Calculated properties

Formula, Space group, Functional, Result
manganese platinum oxide (Mn2PtO6), Pbcn, r2SCAN+U, density 7.66 g/cm³; energy above competing phases 27 meV/atom
SnGe2N4, R-3m, r2SCAN, density 6.30 g/cm³; energy above competing phases 91 meV/atom; cohesive energy 4.33 eV/atom